TASK run on V_O defect in the interface region of a-La2O3 on a-SiO2, z = 0.5 Å into amorphous La2O3, with z = 0 at interface 1 (remark: one site in one model; the glass itself may hold the carrier; a nearby site is lower; a lower state of another sort isn't counted; a lower structure may be missing; the same calculation in HSE06 missed its lab check) finished: (+2/+1) charge transition level above the VBM of amorphous La2O3 = 0.54 eV
HISS run on an O vacancy near the interface of amorphous La2O3 on amorphous HfO2, 5.7 Å into the amorphous La2O3 from interface 1, at a site bonded to 4 La (remark: one site in one model; a metastable level in HSE06; the glass itself may hold the carrier; a nearby site is lower; a lower state of another sort isn't counted; not converged with the cell's size; the same calculation in HSE06 missed its lab check) finished: (+1/0) charge transition level above the VBM of amorphous La2O3 = 4.63 eV